PBE0@PBE predicts that a sheet of InS has an electron affinity χ of 3.05 eV.

HSE06 hybrid DFT gives a freestanding sheet of Bi2 Pb1 Te4 an electron affinity χ of 4.35 eV.

DFT (PBE) predicts that a sheet of GeSb2Te4 (remark: doubtful) has an electron affinity χ of 4.25 eV.

DFT (PBEsol) gives a freestanding sheet of Mo1 S2 an electron affinity χ of 4.18 eV.

HSE06@PBE gives a sheet of Sb2SSeTe (+4.5% biaxial strain in its plane) (remark: doubtful) an electron affinity χ of 4.62 eV.

PBE+rVV10L gives a sheet of Bi3SbSe2Te4 (+1.5% biaxial strain in its plane) (remark: doubtful) an electron affinity χ of 4.98 eV.

HSEsol gives a freestanding sheet of Bi1 Mn1 Sb1 Te4 an electron affinity χ of 4.05 eV.

r2SCAN meta-GGA predicts that a freestanding sheet of I2 Mg1 has an electron affinity χ of 2.50 eV.